With PBEsol on HSE06 geometries, we obtain for a Fe interstitial in monoclinic HfO2 (space group P2_1/c) (+3 charge state, S = 3/2, near-Ci symmetry) a net spin on all the Fe atoms of 2.53 electrons, a net spin on all the Hf atoms of 0.00 electrons and a net spin on all the O atoms of 0.47 electrons.

Calculations on the Fe–H complex (Fe_i–H_i) in c-Si (q = +1, S = 1, approx. Cs point group) with PBEsol on HSE06 geometries yield a net spin on all the Fe atoms of 1.75 electrons, a net spin on all the H atoms of -0.02 electrons and a net spin on all the Si atoms of 0.27 electrons.